Calculated properties

formula & space group & method & remark & energy relative to the composition-weighted average of Mg2SSe and Mg2TeSe in their R-3m forms [meV per atom] \\
\hline
Mg4TeSSe2 & P2/m & HSE06 & doubtful: it includes the strain energy of another functional's geometry & 39.05 \\